Calculated properties

rhombohedral Ni2MnGeO6 [#148] / r²SCAN+U / largest site-resolved magnetic moment: 2.57 μ_B / J_s: 0.12 T / magnetic energy difference ΔE = E_other − E_FM (lowest-energy other order): -42 meV per magnetic atom
Ni5GeO4(BO3)2 [P21/c] / r²SCAN+U / largest site-resolved magnetic moment: 1.69 μ_B / J_s: 0.00 T / magnetic energy difference ΔE = E_other − E_FM (lowest-energy other order): -24.5 meV per magnetic atom
AlMo2(BO3)3 [P-3] / r²SCAN+U / largest site-resolved magnetic moment: 1.87 μ_B / J_s: 0.00 T / magnetic energy difference ΔE = E_other − E_FM (lowest-energy other order): -8 meV per magnetic atom
trigonal SrNiIrO6 [#149] / r²SCAN+U / largest site-resolved magnetic moment: 1.05 μ_B / J_s: 0.00 T / magnetic energy difference ΔE = E_other − E_FM (lowest-energy other order): -14 meV per magnetic atom
tetragonal CeReCl7 [#131] / HSE06 / largest site-resolved magnetic moment: 1.82 μ_B / J_s: 0.00 T
Cu3WO6 [Pa-3] / r²SCAN+U / largest site-resolved magnetic moment: 0.62 μ_B / J_s: 0.00 T / magnetic energy difference ΔE = E_other − E_FM (lowest-energy other order): -22 meV per magnetic atom
monoclinic Pd4Ru5O12 [#10] / r2SCAN / largest site-resolved magnetic moment: 0.73 μ_B / J_s: 0.00 T / abs(P(E_F)): 0.00 %
tetragonal TaVWCrAgAl [#99] / r2SCAN / largest site-resolved magnetic moment: 3.33 μ_B / J_s: 0.02 T / abs(P(E_F)): 5 %
monoclinic W3O8 [#13] / r²SCAN+U / largest site-resolved magnetic moment: 0.89 μ_B / J_s: 0.00 T / magnetic energy difference ΔE = E_other − E_FM (lowest-energy other order): -12.7 meV per magnetic atom
Fe2NbIn [Fm-3m] / r²SCAN+rVV10 / largest site-resolved magnetic moment: 2.48 μ_B / J_s: 0.00 T / abs(P(E_F)): 0.00 % / magnetic energy difference ΔE = E_other − E_FM (lowest-energy other order): -169.5 meV per magnetic atom
monoclinic Tl5Y3S12 [#5] / r2SCAN (remark: the magnetic order is undecided) / largest site-resolved magnetic moment: 0.18 μ_B / J_s: 0.01 T / magnetic energy difference ΔE = E_other − E_FM (lowest-energy other order): -17 meV per magnetic atom
tetragonal Cu2Mn3Te4 [#121] / r²SCANh / largest site-resolved magnetic moment: 4.43 μ_B / J_s: 0.00 T / magnetic energy difference ΔE = E_other − E_FM (lowest-energy other order): -161 meV per magnetic atom
orthorhombic Nb2V5Cu3 [#38] / r2SCAN / largest site-resolved magnetic moment: 1.17 μ_B / J_s: 0.03 T / abs(P(E_F)): 5 %
Y2IrO5 [P21/c] / r2SCAN / largest site-resolved magnetic moment: 0.52 μ_B / J_s: 0.00 T / magnetic energy difference ΔE = E_other − E_FM (lowest-energy other order): -7 meV per magnetic atom
cubic Co13Ni10B6 [#225] / PBEsol / largest site-resolved magnetic moment: 1.51 μ_B / J_s: 0.76 T / abs(P(E_F)): 62 % / magnetic energy difference ΔE = E_other − E_FM (lowest-energy other order): 28 meV per magnetic atom
orthorhombic CoWO3(SeO4) [#31] / r²SCAN+U+rVV10 / largest site-resolved magnetic moment: 2.59 μ_B / J_s: 0.00 T / magnetic energy difference ΔE = E_other − E_FM (lowest-energy other order): -8 meV per magnetic atom